Calculated properties

Cd₂CaCs₂Te₄ [C2/m, monoclinic]
functional: HSE
theoretical smallest direct gap: 2.361 eV

ZrSe3 [P21/m], -1% uniaxial strain along [010]
functional: GFN1-xTB (tight binding)
energy relative to the unstrained cell: 0.715 meV/atom
uniaxial stress, positive in tension: -0.951 GPa

SnZrHfS₆ [R3, rhombohedral]
functional: vdW-DF3-opt1
formation energy: -1.3 eV/atom

AlGaS₂Se [Cm, monoclinic]
functional: r²SCAN
hole mass (harmonic mean over directions): 1.047 m_e

In₅AuLa [P4/mmm, tetragonal]
functional: HSE
formation energy: -0.4 eV/atom

WVS₂Te₂ [P6̄m2, hexagonal]
functional: r2SCAN+rVV10
volume: 21 Å³/atom

ordered Nb₂Te₀.₅Se₀.₅ [Imma, orthorhombic]
functional: HSE06+D3(BJ)
volume: 19 Å³/atom

TiPtGe [Pnma], on the lattice of TiNiGe
functional: BLYP
theoretical band gap: 0.0 eV

InAg [Cmcm, orthorhombic]
functional: DFT-LDA
remark: doubtful
mean Fermi velocity: 10.29 10⁵ m/s

SnSi₅ [Imm2, orthorhombic], ε_[001] = -4.5%, uniaxial
functional: r²SCAN
volume: 22 Å³/atom

ordered Mg₀.₇₅Zn₀.₂₅O [Cmmm, orthorhombic], ε_biax = -1% in the (001) plane
functional: SCAN+rVV10
energy relative to the unstrained cell: 2.469 meV/atom
mean in-plane stress, positive in tension: -4.245 GPa

Al₂Ga₄HgAgY₂ [C222, orthorhombic]
functional: r²SCAN
density: 7.019 g/cm³
mean distance to the nearest neighbour: 2.632 Å
lattice constant a: 5.917 Å
lattice constant b: 11.06 Å
lattice constant c: 5.920 Å
mean distance from Ag to its 8 nearest neighbours: 2.766 Å